Simulation summary

[DFT-HSE06] Mg3Pb4S7 (R-3m), neutral S-site vacancy (site 4 of 4), simulation box of 42 atoms: theoretical E_LUMO − E_HOMO = 0.000 eV
[HSE12s] imiterite (Ag2HgS2) (P21/c), (010)-oriented surface, film thickness 15.7 Å: ionisation energy = 6.10 eV
[DFT-PBEsol] K2NiF4-type Sr2TiO4, Ru at the Ti position, 1-in-5 replacement: total spin magnetic moment of the cell = 2 μ_B, largest local magnetic moment (spin contribution) = 1.319 μ_B
[DFT-r2SCAN] Ag2ZnSiO4 (Pc), Cu at the Zn position, 1-in-4 replacement: theoretical max. energy gap near EF = 0.731 eV, theoretical E_LUMO − E_HOMO = 0.731 eV
[PBEsol+D3] ordered Mg0.4Cd0.2Zn0.4O (I-4m2), Li at the Cd position, 1-in-5 replacement: theoretical max. energy gap near EF = 1.530 eV, theoretical E_LUMO − E_HOMO = 0.000 eV
[DFT-r2SCAN] AgBS2 (I-42d): polycrystalline shear modulus in the Voigt-Reuss-Hill approximation = 24.86 GPa, Hill-averaged Young's modulus = 68.84 GPa, elastic constant C11 = 151.5 GPa, elastic constant C12 = 81.46 GPa, elastic constant C13 = 82.63 GPa, elastic constant C33 = 110.4 GPa
[DFT-PBEsol] TaIrRhZn (I-4m2), Ga at the Zn position, 20% Ga doping: D(E) averaged from about 0.4 eV below to about 0.4 eV above EF = 0.312 states/eV per atom
[DFT-PBEsol] In2S2Se (R-3m), isolated sheet, 2L (remark: doubtful: the cells may differ in a second way, such as a distortion that only some of them made, so their differences needn't come from the stated change): ionisation energy = 6.29 eV
[DFT-r2SCAN] Sc5ZrIn4 (P4/mmm): D(E) averaged from about 0.4 eV below to about 0.4 eV above EF = 0.792 states/eV per atom
[DFT (LDA)] MgYAu2 (P63/mmc), Ag substituting for Mg, 1 in 8 (remark: doubtful: it includes the strain energy of another functional's geometry): ΔE_sub = 0.86 eV
[r2SCAN+rVV10] NiGe (P4/nmm), Cu at the Ni position, 1-in-16 replacement: D(E) averaged from about 0.4 eV below to about 0.4 eV above EF = 0.357 states/eV per atom
[SevenNet-l3i5 (machine-learned potential)] orthorhombic WP2, Pb at the W position, 1-in-12 replacement: ΔE_sub = 3.80 eV
[DFT-r2SCAN] Ti2ZnAl (110) surface (P4/mmm), film thickness 9.9 Å: ⟨dNN⟩ = 2.750 angstrom, vertical distance between the film's topmost and bottommost nuclei = 7.984 angstrom, closest atom–atom distance = 2.712 angstrom
[BLYP] Co2Pt2Cu (010) surface (Imm2), film thickness 7.2 Å: D(E) averaged from about 0.2 eV below to about 0.2 eV above EF = 1.050 states/eV per atom, spin polarization near EF = -62.74 %, largest local magnetic moment (spin contribution) = 1.950 μ_B
[DFT-HSE06] VPd (P4/mmm): D(E) averaged from about 0.2 eV below to about 0.2 eV above EF = 0.648 states/eV per atom, ⟨vF⟩ = 5.457 10⁵ m/s
[MACE-MPA-0 (machine-learned potential)] Ta3VPt8Ni4 (I222): isotropic aggregate VS = 2.460 km/s, Debye temperature from elastic constants = 335.3 K
[DFT-r2SCAN] HfCoSi (Pnma): a-axis length = 6.365 angstrom, b-axis lattice constant = 3.811 angstrom, lattice parameter c = 7.032 angstrom
[DFT-r2SCAN] PdAu2Ag5 (Pbam): ΔHf = -0.09 eV per atom
[MACE-MPA-0 (machine-learned potential)] Sr5CaHfO8 (Immm): bulk modulus B0 = 84 GPa
[DFT (LDA)] ThFeH6 (R-3m), Lu at the Th position, 1-in-4 replacement: total spin magnetic moment of the cell = 0.999 μ_B, largest local magnetic moment (spin contribution) = 0.344 μ_B
[vdW-DF2] Ba2Pd4AuSn3 (C222): D(E) averaged from about 0.4 eV below to about 0.4 eV above EF = 0.542 states/eV per atom
[DFT-PBEsol] ordered InCl0.6I0.4 (100) surface (C2/m), film thickness 6.3 Å: ionisation energy = 4.76 eV
[SOGGA] Pt4Ni3Ga (C2/m), neutral Ni-site vacancy (next to 4 Ni and 8 Pt), simulation box of 32 atoms: D(E) averaged from about 0.4 eV below to about 0.4 eV above EF = 1.149 states/eV per atom, spin polarization near EF = -28.86 %, total spin magnetic moment of the cell = 8.892 μ_B, largest local magnetic moment (spin contribution) = 0.707 μ_B
[OFR2] ordered FeCo2In0.25Ga0.75 (Pm-3m) (remark: doubtful: it includes the strain energy of another functional's geometry): ΔHf = -0.18 eV per atom